First-principles data

With HSE06, we obtain for a substitutional vanadium impurity at the Nb site in TaNbO5 [C2/m] (1 in 4) a calculated width of the largest electronic gap close to EF of 2.780 eV and a calculated gap between the highest occupied and lowest unoccupied levels of 2.780 eV.
With N12-SX, we obtain for Sb substituting for Si (next to 6 Si) in GeSi7 [R-3m] (1 in 28) an average DOS within approximately ±0.4 eV of the Fermi level of 0.367 states/eV per atom.
Calculations on MgYCuP2 [P3m1] with PBEsol yield a K0 of 82 GPa.
Calculations on the Co2Pt(100) surface [Pnma] (5.1 Å film) with HSE06 (remark: doubtful: the cells may be in different spin or electronic states, so their differences needn't come from the stated change) yield a work function Φ of 4.5 eV.
Calculations on ordered In0.6Ga0.4P0.4Sb0.6 [Cm] with r²SCAN yield a lattice parameter along the a axis of 7.502 angstrom, a unit-cell edge length b of 4.331 angstrom and a unit-cell parameter c of 17.98 angstrom.
With MS0, we obtain for MgMnIn4S8 [R3m] (remark: not the ground state) an average DOS within approximately ±0.4 eV of the Fermi level of 0.069 states/eV per atom, a spin polarisation in the vicinity of the Fermi level of 96.17 % and a highest spin magnetic moment among all atomic sites of 4.402 Bohr magnetons.
Calculations on the (100) surface of MoCr3Rh4 [I4/mmm] (3.7 Å film) with PBEsol+DMFT (remark: not the ground state) yield a maximum dynamically screened moment of a d shell in the paramagnetic state of 3.804 Bohr magnetons and a largest instantaneous d-shell moment m_inst of 3.994 Bohr magnetons.
With SevenNet-l3i5 (machine-learned potential), we obtain for Bi substituting for S (site 2 of 3) in MoVS3Se [Pmm2] (1 in 12) (remark: doubtful: it includes the strain energy of another functional's geometry) a substitutional energy of 1.7 eV.
With LDA, we obtain for a (110) film of ScZrPtPd (about 9 Å thick, with Cu for the outermost Pd) an average DOS within approximately ±0.2 eV of the Fermi level of 0.881 states/eV per atom.
Calculations on a neutral Au monovacancy (site 2 of 2) in AuTlSb [Pna2_1] (24-atom cell, from the pure elements) with HSE06 (remark: doubtful: it includes the strain energy of another functional's geometry) yield a formation energy E_f of 0.7 eV.
With LDA, we obtain for the HfNbCN(11-20) surface [P3m1] (6.2 Å film) (remark: doubtful: it includes the strain energy of another functional's geometry) a surface formation energy of 3.5 J m⁻².
Calculations on AuAg4Ga [Amm2] with r²SCAN yield a lattice parameter along the a axis of 4.705 angstrom, a unit-cell edge length b of 2.920 angstrom and a unit-cell parameter c of 14.94 angstrom.
Calculations on ordered Zn0.5Cd0.5SnAs2 [I-4] with r²SCAN yield a CdSnAs2–ZnSnAs2 mixing energy (I-42d endmembers as reference) of 6.544 meV per atom.
With PBEsol, we obtain for the SrMgPd2(11-20) surface [R-3m] (9.0 Å film) (remark: doubtful) an average DOS within approximately ±0.2 eV of the Fermi level of 0.393 states/eV per atom.
With r²SCAN, we obtain for the (001) surface of Mo4AlS8 [I-4m2] (4.8 Å film) a mean nearest-neighbour distance of 2.303 angstrom, a film thickness (nucleus to nucleus) of 2.873 angstrom and a smallest interatomic separation of 2.290 angstrom.
Calculations on Hf6AlAs2 [P-62m] with HSE06 yield a heat of formation of -0.7 eV atom⁻¹.